DFT results

ordered MoSe0.5Te1.5 (P2/m), nanosheet, 4-layer-thick film / DFT-HSE06 / computed smallest direct gap: 1.410 eV / hole mass (harmonic mean over directions): 1.822 m_e
Pb2Ca (Pnma) / HISS / computed band gap: 0.00 eV